Computed values

r2SCAN+rVV10 predicts that silicon aluminum oxynitride glass (Si0.87Al0.13O0.175N1.173) (remark: a learned potential made the glass; this method failed its lab check; its conductivities tend to be low) has a Allen-Feldman thermal conductivity (100 K) of 0.502 W/(m K), a Allen-Feldman thermal conductivity (150 K) of 0.827 W/(m K), a Allen-Feldman thermal conductivity (200 K) of 1.08 W/(m K), a Allen-Feldman thermal conductivity (250 K) of 1.28 W/(m K), a Allen-Feldman thermal conductivity (400 K) of 1.62 W/(m K) and a Allen-Feldman thermal conductivity (500 K) of 1.74 W/(m K).
r2SCAN+rVV10 gives As0.35Se0.32Ge0.23In0.1 glass (remark: a learned potential made the glass; this method failed its lab check; its conductivities tend to be low) a Allen-Feldman thermal conductivity (600 K) of 0.188 W/(m K).
r2SCAN+rVV10 predicts that Si0.58H0.17N0.15O0.1 glass (density 2.235 g/cm³) (remark: a learned potential made the glass; this method failed its lab check; its conductivities tend to be low) has a Allen-Feldman thermal conductivity (100 K) of 0.356 W/(m K), a Allen-Feldman thermal conductivity (150 K) of 0.478 W/(m K), a Allen-Feldman thermal conductivity (200 K) of 0.552 W/(m K), a Allen-Feldman thermal conductivity (250 K) of 0.598 W/(m K), a Allen-Feldman thermal conductivity (400 K) of 0.664 W/(m K) and a Allen-Feldman thermal conductivity (500 K) of 0.684 W/(m K).
r2SCAN+rVV10 predicts that amorphous Sb60Se30Te10 (remark: a learned potential made the glass; this method failed its lab check; its conductivities tend to be low) has a Allen-Feldman thermal conductivity (100 K) of 0.167 W/(m K), a Allen-Feldman thermal conductivity (150 K) of 0.175 W/(m K), a Allen-Feldman thermal conductivity (200 K) of 0.178 W/(m K), a Allen-Feldman thermal conductivity (250 K) of 0.179 W/(m K), a Allen-Feldman thermal conductivity (400 K) of 0.181 W/(m K) and a Allen-Feldman thermal conductivity (500 K) of 0.181 W/(m K).
r2SCAN+rVV10 predicts that Zr0.54Ta0.27Hf0.19O2.13 glass (remark: a learned potential made the glass; this method failed its lab check; its conductivities tend to be low) has a Allen-Feldman thermal conductivity (600 K) of 1.07 W/(m K).
r2SCAN+rVV10 predicts that amorphous Ge27Se56Te17 (remark: a learned potential made the glass; this method failed its lab check; its conductivities tend to be low) has a Allen-Feldman thermal conductivity (600 K) of 0.138 W/(m K).
r2SCAN+rVV10 gives amorphous Ge20Se71S9 (remark: a learned potential made the glass; this method failed its lab check; its conductivities tend to be low) a Allen-Feldman thermal conductivity (100 K) of 0.121 W/(m K), a Allen-Feldman thermal conductivity (150 K) of 0.127 W/(m K), a Allen-Feldman thermal conductivity (200 K) of 0.130 W/(m K), a Allen-Feldman thermal conductivity (250 K) of 0.131 W/(m K), a Allen-Feldman thermal conductivity (400 K) of 0.133 W/(m K) and a Allen-Feldman thermal conductivity (500 K) of 0.134 W/(m K).
r2SCAN+rVV10 predicts that tin indium oxide glass (In/(Sn+In) = 0.24) (remark: a learned potential made the glass; this method failed its lab check; its conductivities tend to be low) has a Allen-Feldman thermal conductivity (100 K) of 0.454 W/(m K), a Allen-Feldman thermal conductivity (150 K) of 0.607 W/(m K), a Allen-Feldman thermal conductivity (200 K) of 0.715 W/(m K), a Allen-Feldman thermal conductivity (250 K) of 0.790 W/(m K), a Allen-Feldman thermal conductivity (400 K) of 0.908 W/(m K) and a Allen-Feldman thermal conductivity (500 K) of 0.944 W/(m K).
r2SCAN+rVV10 predicts that Zn0.77Ge0.13W0.1O1.33 glass (remark: a learned potential made the glass; this method failed its lab check; its conductivities tend to be low) has a Allen-Feldman thermal conductivity (600 K) of 0.752 W/(m K).
r2SCAN+rVV10 predicts that Hf-Al-O glass (cation ratio Hf:Al = 52:48) (remark: a learned potential made the glass; this method failed its lab check; its conductivities tend to be low) has a Allen-Feldman thermal conductivity (600 K) of 1.11 W/(m K).
r2SCAN+rVV10 predicts that Hf0.59Nb0.23Al0.18O2.02 glass (remark: a learned potential made the glass; this method failed its lab check; its conductivities tend to be low) has a Allen-Feldman thermal conductivity (100 K) of 0.388 W/(m K), a Allen-Feldman thermal conductivity (150 K) of 0.554 W/(m K), a Allen-Feldman thermal conductivity (200 K) of 0.684 W/(m K), a Allen-Feldman thermal conductivity (250 K) of 0.781 W/(m K), a Allen-Feldman thermal conductivity (400 K) of 0.944 W/(m K) and a Allen-Feldman thermal conductivity (500 K) of 0.997 W/(m K).
r2SCAN+rVV10 predicts that amorphous Si oxynitride with 55% N (remark: a learned potential made the glass; this method failed its lab check; its conductivities tend to be low) has a Allen-Feldman thermal conductivity (600 K) of 1.52 W/(m K).
r2SCAN+rVV10 predicts that amorphous P9Se91 (remark: a learned potential made the glass; this method failed its lab check; its conductivities tend to be low) has a Allen-Feldman thermal conductivity (600 K) of 0.136 W/(m K).
r2SCAN+rVV10 gives amorphous Zr57Al32Nb11 oxide (remark: a learned potential made the glass; this method failed its lab check; its conductivities tend to be low) a Allen-Feldman thermal conductivity (600 K) of 1.25 W/(m K).
r2SCAN+rVV10 predicts that amorphous Sn76Zn13Ge11 oxide (remark: a learned potential made the glass; this method failed its lab check; its conductivities tend to be low) has a Allen-Feldman thermal conductivity (600 K) of 0.911 W/(m K).
r2SCAN+rVV10 gives Si0.54Na0.3Zr0.16O1.55 glass (remark: a learned potential made the glass; this method failed its lab check; its conductivities tend to be low) a Allen-Feldman thermal conductivity (600 K) of 0.815 W/(m K).
r2SCAN+rVV10 predicts that Si2B3 glass (density 2.282 g/cm³) (remark: a learned potential made the glass; this method failed its lab check; its conductivities tend to be low) has a Allen-Feldman thermal conductivity (600 K) of 0.901 W/(m K).
r2SCAN+rVV10 predicts that In2O3-Ga2O3-ZnO glass (molar ratio 31.2:31.2:37.5) (remark: a learned potential made the glass; this method failed its lab check; its conductivities tend to be low) has a Allen-Feldman thermal conductivity (100 K) of 0.447 W/(m K), a Allen-Feldman thermal conductivity (150 K) of 0.581 W/(m K), a Allen-Feldman thermal conductivity (200 K) of 0.671 W/(m K), a Allen-Feldman thermal conductivity (250 K) of 0.732 W/(m K), a Allen-Feldman thermal conductivity (400 K) of 0.827 W/(m K) and a Allen-Feldman thermal conductivity (500 K) of 0.855 W/(m K).
r2SCAN+rVV10 predicts that Sn0.67Zn0.26W0.07O1.81 glass (remark: a learned potential made the glass; this method failed its lab check; its conductivities tend to be low) has a Allen-Feldman thermal conductivity (600 K) of 0.853 W/(m K).
r2SCAN+rVV10 predicts that amorphous In62Ge18Sn13Zn7 oxide (remark: a learned potential made the glass; this method failed its lab check; its conductivities tend to be low) has a Allen-Feldman thermal conductivity (600 K) of 0.826 W/(m K).
r2SCAN+rVV10 predicts that carbon-hydrogen glass (95 at.% C and 5 at.% H, density 3.389 g/cm³) (remark: a learned potential made the glass; the glass is under strong stress; this method failed its lab check; its conductivities tend to be low) has a Allen-Feldman thermal conductivity (600 K) of 4.24 W/(m K).
r2SCAN+rVV10 predicts that boron-nitrogen-hydrogen glass (46 at.% B, 16 at.% N and 38 at.% H, density 1.966 g/cm³) (remark: a learned potential made the glass; this method failed its lab check; its conductivities tend to be low) has a Allen-Feldman thermal conductivity (600 K) of 1.46 W/(m K).
r2SCAN+rVV10 gives Te0.55Sb0.32Se0.13 glass (remark: a learned potential made the glass; this method failed its lab check; its conductivities tend to be low) a Allen-Feldman thermal conductivity (100 K) of 0.144 W/(m K), a Allen-Feldman thermal conductivity (150 K) of 0.151 W/(m K), a Allen-Feldman thermal conductivity (200 K) of 0.153 W/(m K), a Allen-Feldman thermal conductivity (250 K) of 0.154 W/(m K), a Allen-Feldman thermal conductivity (400 K) of 0.155 W/(m K) and a Allen-Feldman thermal conductivity (500 K) of 0.156 W/(m K).
r2SCAN+rVV10 gives hafnium lanthanum silicon oxynitride glass (Hf0.76La0.16Si0.08O0.881N0.692) (remark: a learned potential made the glass; this method failed its lab check; its conductivities tend to be low) a Allen-Feldman thermal conductivity (600 K) of 0.847 W/(m K).